NiCa3Si6 (space group R3m), temperature: 1200, phases: both
functional: r2SCAN meta-GGA
volume of the crystal at 1200 K from ab initio molecular dynamics: 21.44 Å³/atom